First-principles data

At the DFT-LDA level, neutral V<sub>O</sub> (next to 2 Al and 2 Zr) in Al<sub>4</sub>ZrTiO<sub>10</sub> (space group Amm2) (cell size N<sub>atoms</sub> = 48) shows a calculated widest band gap in the vicinity of the Fermi level of 2.353 eV and a calculated E<sub>LUMO</sub> − E<sub>HOMO</sub> of 0.859 eV.

According to PET-MAD-S 1.6 (machine-learned potential), Zn<sub>5</sub>SeTe<sub>4</sub>(100) surface (space group I-4m2) (4.2 Å thick film) has a γ<sub>surf</sub> of 0.30 J m-2.

According to MACE-MPA-0 (machine-learned potential), Co<sub>2</sub>Cu<sub>4</sub>AgAl (space group Pmm2) has a θ<sub>D</sub>^el of 321.7 K.

According to DFT (r2SCAN), TaNb3Ir5 (space group Imm2) has a volume of 15.8 Å3/atom.

At the HSE12s level, Ag3Cu4 (space group I4/mmm) shows a DOS within ~0.2 eV of E<sub>F</sub> of 0.229 states/eV per atom.

At the DFT (PBEsol) level, a (010)-oriented film of Co<sub>2</sub>Ni<sub>3</sub>As<sub>2</sub> (≈11-Å-thick layer with the outermost Co substituted by Ru, indices in the ordered crystal's lattice basis) shows an average nearest-neighbour interatomic distance of 2.301 Å, a geometric thickness (center to center of the outermost atoms) of 10.60 Å and a distance from a substituted site to the nearest host atom in the film of 2.389 Å.

At the BEEF-vdW level, a (001) film of Au5Zn2Ga2 (about 10 Å thick (on the ordered crystal's own axes), with Pt for the outermost Au) shows a WF of 4.46 eV.

At the DFT (r2SCAN) level, Ta<sub>Ti</sub> (next to 6 Ge) in Ti<sub>3</sub>SiGe<sub>2</sub> (space group P6<sub>3</sub>/mmc) (sublattice concentration 1/18) shows a DOS within ~0.4 eV of E<sub>F</sub> of 0.370 states/eV per atom.

According to vdW-DF2, S substituting for I in ThPbI6 (space group P-31c) (1 in 24) has a calculated widest band gap in the vicinity of the Fermi level of 2.347 eV and a calculated E<sub>LUMO</sub> − E<sub>HOMO</sub> of 0.000 eV.

According to ωB97X, neutral V<sub>La</sub> in Ca<sub>2</sub>LaTaN<sub>4</sub> (space group Pmn2<sub>1</sub>) (cell size N<sub>atoms</sub> = 32) has a calculated E<sub>LUMO</sub> − E<sub>HOMO</sub> of 5.623 eV, a M<sub>tot</sub> per cell of 3 Bohr magnetons and a maximum spin magnetic moment on a single atom of 0.549 Bohr magnetons.

At the TM level, an ultrathin sheet of Hf<sub>3</sub>Zr<sub>2</sub>S<sub>9</sub>Te (space group Cm) (2 ML) (remark: doubtful) shows an ionization energy of 5.31 eV.

At the hybrid DFT (HSE06) level, MgLi3 (space group Pm-3m) shows a DOS within ~0.4 eV of E<sub>F</sub> of 0.351 states/eV per atom.

At the DFT (r2SCAN) level, CoNiCu<sub>2</sub>(11-20) surface (space group P3m1) (6.2 Å thick film) shows a γ<sub>surf</sub> of 2.14 J m-2.

At the DFT (r2SCAN) level, W<sub>Ti</sub> in TiTaNb (space group P3m1) (sublattice concentration 1/9) shows a unit-cell parameter a of 4.637 Å, a c lattice constant of 2.841 Å, an average of the 14 shortest interatomic distances from the doping site of 3.002 Å and a relative variation of the volume per atom of -0.320 %.

According to revTPSS, Al<sub>2</sub>GaPAs<sub>2</sub>(010) surface (space group Imm2) (17.8 Å thick film) (remark: doubtful: it includes the strain energy of another functional's geometry) has a γ<sub>surf</sub> of 0.79 J m-2.

According to SevenNet-0 (machine-learned potential), MgNiO<sub>3</sub> (space group Pnma) has a volume of 9.4 Å3/atom.